Simulation summary

Mn3Rb4F12 in #141 by r2SCAN+U -> calculated min. direct gap 1.78 eV
MnBeSiO4 in #7 by PBE -> density ρ 3.28 g/cm³, cohesion energy 5.85 eV per atom